Simulation summary

crystal & functional & remark & transition-state energy relative to the adsorbed reactant [eV] \\
\hline
Ir(211): cyclo[CCH2CH2CCHCH2CH2CH]* → cyclo[CCCH2CH2CCHCH2CH2]* + H* & optB88-vdW//rev-vdW-DF2 & the same calculation in rev-vdW-DF2 missed its lab check & 0.10 \\